rev-vdW-DF2 gives Ru(Me-amd)2(CO)2 adsorbed on Ru(10-15) precovered with 5.9 CH3 per nm² (1.69 nm² cell, Me-amd: N,N'-dimethylacetamidinate) (remark: the layer rearranges into a higher form than its reference, and a lower one may exist; the search may have missed a lower arrangement of the layer) a minimum Ru-Ru bond length between adsorbate and surface of 2.95 Å, a smallest bond length between N of the adsorbate and Ru of the surface of 2.02 Å, a smallest bond length between C of the adsorbate and Ru of the surface of 2.01 Å, a smallest bond length between O of the adsorbate and Ru of the surface of 2.23 Å, a maximum Ru-N bond length within the adsorbate of 2.33 Å and a maximum C-N bond length within the adsorbate of 1.47 Å.